Computed values

crystal	symmetry	case	theory	remark	result
Ba1 Cr1 S3	#71	double counting: following, bands: pbesol, kelvin: 600	PBEsol+DMFT at 600 K	-	magnetic ions' share of the states at the poorer edge of that gap 0.00 %
Al1 O5 Ru1 V1	#9	-	r²SCAN+U	-	magnetic moment 0.00 μB/atom
B2 C1 O6 Sb1	#194	-	r²SCAN+rVV10	-	formation energy -1.67 eV/atom
C1 Pd1	#1	-	r²SCAN+rVV10	the magnetic order is undecided	largest atomic moment 0.48 μB; magnetisation 0.21 T; size of the spin polarisation at Fermi level 75 %; lead of parallel spins over the best other order 0.0 meV per magnetic atom